Computed values

formula  symmetry  system  functional  E_form (mid-gap Fermi level, growth conditions favoring the defect) [eV]
KCdCl3  Pnma  S on Cl's site  the study of a defect (r²SCAN+rVV10, against HSE06's band edges)  0.81